Simulation summary

According to PBEsol, the hafnium oxide HfO₂ in Pca2₁, no. 29 (ε_[010] = -1.6%, uniaxial) has a maximum distance from Hf to its first-shell neighbors of 2.211 angstrom and an average lateral strain of 0.462 %.
According to PBEsol, Li2TaNbO6 in R3 (+1.6% uniaxial strain along [0001]) (remark: doubtful) has an electron band mass of 1.35 m_0.
At the MACE-MPA-0 (machine-learned potential) level, CaZrBi₂ intermetallic in R3̄m, no. 166 shows an E_form of -0.56 eV per atom.
At the PBEsol level, CoPtCu intermetallic in P3m1, no. 156 (+4.5% (0001) biaxial strain) shows a magnetic moment of 0.68 μB/atom.
At the PBE level, Ni₂GeSi in Pmn2₁, no. 31 (ε_[100] = +1%, uniaxial) shows an electronic DOS in a window of about ±0.2 eV centered on the Fermi energy of 0.277 states/eV per atom, a strain-induced change in total energy of 0.499 meV per atom and a uniaxial stress (tension positive) of 1.189 GPa.
At the PBE+D3(BJ) level, In3GaTeSe3 in P3m1 shows an atomic volume of 29.4 Å^3/atom.
At the PBE+D3(BJ) level, WNbS₃Se in P3m1, no. 156 shows an E_form of -0.96 eV per atom.
When MgO (rock-salt, Fm-3m) is measured, the band gap is 7.8 eV (approximate). At the PBE0 level, B4 MgO shows a calculated direct gap E_g,dir of 5.720 eV.
As measured, Cu (phase not stated) at ambient pressure has a density of 8.96 g/cm³ (cubic). According to PBEsol, hcp Cu (pressurized to 9 GPa) has a lattice parameter along the a axis of 2.478 angstrom, a cell parameter along the c axis of 4.049 angstrom, a ρ of 9.799 g/cm^3, an average nearest-neighbor distance of 2.478 angstrom and a minimum nearest-neighbour distance for Cu of 2.478 angstrom.
At the PBEsol level, a 2D sheet of hafnium titanium selenide Hf₃TiSe₈ (uniaxial strain of -0.5% in the sheet plane, transverse to the shortest primitive vector) shows an ionisation energy of 5.45 eV.
At the WC level, HfN in Fm-3m (on the lattice of NbN) (remark: doubtful) shows a ⟨v_F⟩ of 11.85 10⁵ m/s.
According to PBEsol, a 2D sheet of P₂SeS₂ has a calculated direct gap E_g,dir of 2.272 eV.
At the LDA level, AlBCSe in P3m1 shows an atomic volume of 11.9 Å^3/atom.
According to LDA, KTi2CP in P4mm has an E_form of -0.44 eV per atom.
According to PBE, the yttrium scandium indium nitride YSc₂In₃N₆ in Cm, no. 8 (+2.4% (001) biaxial strain) has a calculated energy gap of 1.21 eV.
At the rVV10 level, litharge (PbO) shows an electron band mass of 0.25 m_0.